[r²SCAN+rVV10] bare AlN(10-10), surface N atom (bonded to 3 Al, and to Ti of the adsorbate; level with the adsorbate-free surface's top heavy atom; one of 2 alike) beside intact adsorbed TiCl4, coverage 1.08 per nm² (remark: partly dissociated, with a bond stretched by over 18%): shortest N–Al bond = 1.88 Å, d_max(N–Al) = 1.97 Å, nitrogen–titanium bond distance to the adsorbate = 1.94 Å